Formula  Space group  System  Theory  Work function Φ [eV]
intermetallic Hf$_{2}$In  I4/mmm, no. 139  (103) surface, top layer Hf$_{2}$In, then Hf$_{2}$In  r2SCAN meta-GGA  4.32
Sr$_{6}$Zn$_{2}$N (strontium zinc nitride)  P2$_{1}$/c, no. 14  (010) surface, top layer Sr, then Sr  r2SCAN meta-GGA  2.76
intermetallic LaNi$_{2}$Al$_{5}$  Immm, no. 71  (011) surface, top layer La, then Al  r2SCAN meta-GGA  2.40
Zr$_{3}$Te$_{4}$ (zirconium telluride)  C2/m, no. 12  (40-1) surface, top layer Te, then Zr, Te and Zr  r2SCAN+rVV10  4.43